Crystal & Space group & System & Method & Remark & Result \\
\hline
AgOF & P$\bar{1}$, no. 2 & - & HSE06 & - & computed bandgap energy 1.8 eV \\
PbMgCd$_{4}$O$_{8}$H$_{6}$F$_{4}$ & Pm, no. 6 & - & r2SCAN+rVV10 & - & cell volume per atom 11 Å³ per atom \\
MgNiAl5 & P2/m & - & r²SCAN & - & density 3.20 g cm⁻³; decomposition energy (negative if stable) 9 meV/atom; E$_{coh}$ 3.71 eV per atom; DOS at E$_{F}$ 0.30 per eV per atom \\
Cu$_{3}$Mn & Pm$\bar{3}$m, no. 221 & - & r²SCAN & - & computed bandgap energy 0.0 eV \\
SnTi$_{2}$O$_{6}$ & P4$_{2}$/mnm, no. 136 & - & r2SCAN+U+rVV10 & - & net spin moment 0.0 Bohr magnetons per atom \\
CdZnS2 & Pna21 & light: 405, lifetime: 1, gap: HSE06, bands: semilocal & a photovoltaic cell's simulation (drift-diffusion, with HSE06's gap and AMSET on r2SCAN's bands) & - & monochromatic cell efficiency η at 405 nm 62.2 %; open-circuit photovoltage under laser excitation at 405 nm 2.20 V; short-circuit current density J$_{sc}$ normalized to laser irradiance at 405 nm 321 mA/W; fill factor (FF) under a 405 nm laser 88 % \\
GeSi$_{2}$N$_{4}$ & Pnma, no. 62 & - & r²SCAN & - & cell volume per atom 11 Å³ per atom \\
V$_{2}$Ni$_{3}$O$_{6}$ & C2/m, no. 12 & - & r²SCAN & - & bulk elastic modulus 174 GPa \\
Zr$_{2}$As$_{2}$Te & P4/nmm, no. 129 & - & r2SCAN+rVV10 & - & density 6.83 g cm⁻³; decomposition energy (negative if stable) 62 meV/atom; E$_{coh}$ 5.22 eV per atom; DOS at E$_{F}$ 0.43 per eV per atom \\
Pt$_{4}$Zr$_{3}$Th & Pmma, no. 51 & - & r²SCAN & - & bulk elastic modulus 162 GPa \\
Au$_{3}$W$_{2}$P$_{5}$ & Pmn2$_{1}$, no. 31 & - & r2SCAN+rVV10 & - & density 11.39 g cm⁻³; decomposition energy (negative if stable) 189 meV/atom; E$_{coh}$ 4.68 eV per atom; DOS at E$_{F}$ 0.35 per eV per atom \\
AlBiO$_{3}$ & Cc, no. 9 & - & the RPA on the rivals' mixture (on r2SCAN's orbitals) & - & energy relative to the competing phase assemblage in the random-phase approximation 73 meV/atom \\
NiAl$_{5}$O$_{12}$H$_{6}$ & Pmn2$_{1}$, no. 31 & - & r2SCAN+U & the magnetic order is undecided & net spin moment 0.0 Bohr magnetons per atom \\
BiMo$_{2}$O$_{10}$ & P2$_{1}$/m, no. 11 & - & HSE06 & - & computed direct gap E$_{g}$^dir 3.46 eV \\
AgZr$_{2}$B$_{3}$ & R$\bar{3}$m, no. 166 & compare: mixture & LDA & - & volume in the local-density approximation 12.09 Å³ per atom; LDA formation energy -0.791 eV per atom \\
HfIn$_{2}$O$_{5}$ & P$\bar{1}$, no. 2 & - & r²SCAN & - & density 8.18 g cm⁻³; decomposition energy (negative if stable) 72 meV/atom; E$_{coh}$ 5.68 eV per atom \\